{"formula": "unmodified nickel (111)", "case": "ordered monolayer of the carboxylic acid C7H5F9O2 (R-COOH → RCOO* + ½ H2, R = 1H,1H,2H,2H-perfluorohexyl), 2.4 molecules per nm², 1 per cell", "xc": "BEEF-vdW on rev-vdW-DF2 geometries", "remark": "not checked against measurements; uncertain by about 0.2 μB", "Δμ_spin of the ferromagnetic slab (coated − uncoated) [μB per molecule]": 0.1}
{"formula": "unmodified cobalt (0001)", "case": "ordered monolayer of the carboxylic acid C12H25NO2 (R-COOH → RCOO* + ½ H2, R = 11-aminoundecyl), 3.81 molecules per nm², 1 per cell", "xc": "rev-vdW-DF2", "remark": "not checked against measurements; uncertain by about 0.2 μB", "Δμ_spin of the ferromagnetic slab (coated − uncoated) [μB per molecule]": -0.1}